DFT results

An atomically thin sheet of vanadium ditelluride was studied in GGA-PBEsol, where its spin polarisation near the Fermi level equals -21.75 %.

W2S3Se (P2_1/m, #11) was studied in PBE+D3(BJ), where its calculated smallest direct gap equals 1.335 eV.

Within GGA-PBE, ZnCdTe2 (R3m) (+1.5% biaxial strain in the (0001) plane) is found to have a calculated smallest direct gap of 0.628 eV.

Within GGA-PBE, SnGe2O6 (C222, #21) (at 4 GPa) is found to have a volume of 17.7 Å³ per atom.

InGaZnO4 (R3m) (-1.5% uniaxial strain along [1-100]) was studied in PET-OMat-S (machine-learned potential), where its volume equals 12.1 Å³ per atom.

Within GGA-PBE, W2Ti2Si3Ge (Pmm2, #25) is found to have a calculated band gap of 0.00 eV.

Within GLLB-SC, Li8HfO6 (R-3) (-1% biaxial strain in the (0001) plane) is found to have a hole mass (harmonic mean over directions) of 1.825 m_e.

InAlSb2 (R3m, #160) (under biaxial strain of +0.75% in the (0001) plane) was studied in GGA-PBEsol (remark: without LO-TO splitting), where its top optical phonon equals 305 cm⁻¹.

Within PBE+D3(BJ), tin disulfide (I-42d, #122) is found to have a density of 3.812 g/cm³, a mean distance to the nearest neighbour of 2.424 Å, a lattice constant a of 5.511 Å, a lattice constant c of 10.49 Å and a shortest distance from Sn to another atom of 2.424 Å. Measurements on SnS2 (berndtite, P-3m1) find a density of 4.5 g/cm³ (synthetic).

Cu2HgSiO4 (P-3m1, #164) was studied in GGA-PBE, where its energy of formation equals -0.57 eV per atom.

Within MACE-MPA-0 (machine-learned potential), FeCoNi (Amm2, #38) (under biaxial strain of -1.5% in the (001) plane) is found to have an energy relative to the unstrained cell of 5.170 meV/atom and a mean in-plane stress, positive in tension of -5.013 GPa.

Within GGA-PBE, orthorhombic nickel monosilicide (Pnma, #62) (+3.38% [100]/[010] shear strain) is found to have a mean distance to the nearest neighbour of 2.286 Å, a shortest distance from Si to its first shell of neighbours of 2.286 Å and a longest distance from Si to its first shell of neighbours of 2.706 Å.

Within DFT-LDA, Na2ZnO2 (P2_1/c, #14) is found to have a calculated smallest direct gap of 1.342 eV.

sodium peroxide (P-62m, #189) was studied in GGA-PBE, where its lowest optical phonon at the zone centre (negative if imaginary) equals 137.9 cm⁻¹, its mean electronic relative permittivity equals 2.475, its long-wavelength refractive index (mean over directions) equals 1.573 and its birefringence (extraordinary less ordinary index) equals 0.139.

Within PET-MAD-S 1.6 (machine-learned potential), Ga4PAs2Sb (R3m, #160) is found to have an energy of formation of -0.37 eV per atom.

HfZrSi2O8 (I-4m2, #119) ([100] axis strained uniaxially by -1.2%) was studied in GGA-PBEsol, where its volume equals 10.7 Å³ per atom.

Within LAK, Si6GeC5 (P31m, #157) ([11-20] axis strained uniaxially by -1.5%) is found to have a hole mass (harmonic mean over directions) of 0.533 m_e.

Within SevenNet-l3i5 (machine-learned potential), Al5P3As2 (R3m) is found to have a lowest optical phonon at the zone centre (negative if imaginary) of 54.41 cm⁻¹.

Cs3BrI2 (P4/mmm, #123) was studied in GGA-PBEsol, where its energy of formation equals -1.76 eV per atom.

SnGe4SiN8 (C2/m, #12) (under biaxial strain of +1.2% in the (010) plane) was studied in GGA-PBE, where its hole mass (harmonic mean over directions) equals 0.785 m_e, its energy relative to the unstrained cell equals 4.034 meV/atom and its mean in-plane stress, positive in tension equals 5.598 GPa.

Within GGA-PBEsol, Ba3Ti2SnO9 (Cmmm, #65) is found to have a longest distance from Ba to its first shell of neighbours of 2.893 Å.

Ba2SrTi3O9 (Amm2, #38) ([100] axis strained uniaxially by -0.75%) was studied in GGA-PBE, where its energy relative to the unstrained cell equals 0.435 meV/atom and its uniaxial stress, positive in tension equals -1.412 GPa.

Within MACE-MPA-0+D3(BJ) (machine-learned potential), Ga8Te3Se3S2 (P3m1, #156) is found to have a bulk modulus of 33 GPa.

Ta4C3Si (P63/mmc) was studied in revPBE, where its density of states within about 0.4 eV of the Fermi level equals 0.362 states/eV per atom.